First-principles data

formula  system  theory  remark  result
Ge(111) with a single hydrogen atom chemisorbed on each first-layer germanium atom  etch step (*Ge)GeCl3 + HCl(g) → *GeH + GeCl4(g) (HCl breaking the last Ge-Ge back bond), in-plane cell area of 1.25 nm²  rev-vdW-DF2//r2SCAN+rVV10  r2SCAN+rVV10 missed its lab check on barriers  activation energy E_a with respect to the adsorbed reactant state 2.10 eV; transition-state energy relative to the separated reactants 1.85 eV; E_a,rev (from adsorbed products) 1.56 eV; overall reaction barrier, taken as the greatest climb from any state to a later one on the energy profile including desorption 2.10 eV
bare (110)-oriented GaSb substrate  etch step CH2F2(g) → CH2F (on 1 Sb) + F (on 1 Ga) (CH2F2 breaking its C-F bond), in-plane cell area of 1.58 nm²  HSE06-D3(BJ)//r2SCAN+rVV10  not checked against measurements  activation energy E_a with respect to the adsorbed reactant state 1.02 eV; transition-state energy relative to the separated reactants 0.72 eV; activation energy of the reverse reaction 1.41 eV; largest energy rise from any state to a later one on the reaction profile (overall barrier) 1.02 eV